## WC-type niobium(III) nitride(11-20) surface (space group P-6m2), 10.3 Å film
PBEsol results
vacuum work function: 4.13 eV
observed: NbN (phase not stated): work function = 3.92 eV